Crystal; System; Functional; Spin-up minus spin-down electron count in the atom's Voronoi cell [electrons]
monoclinic hafnia; Sr-Cu pair (Sr_Hf–Cu_i), charge 0, spin 1/2, about C1 symmetry, nucleus: Hf with 7 O at 2.04 to 2.29 Å, 3.77 Å from the atom with the most spin; PBEsol on HSE06 geometries; 0.004